Calculated properties

Within r²SCAN, monoclinic Sn₃Y₂N₆ [C2/m] is found to have a volume per atom of 14 Å3/atom.
ThNiRhGa2 [P4/nmm] was studied in r²SCAN, where its volume per atom equals 17 Å3/atom.
Within r2SCAN+rVV10, monoclinic MoBi₂₃As₈Se₂₄ [Cm] is found to have a volume per atom of 29 Å3/atom.
Within r2SCAN+U, Tl2Ba5Mn5(SO4)12 [P1] is found to have a volume per atom of 14 Å3/atom.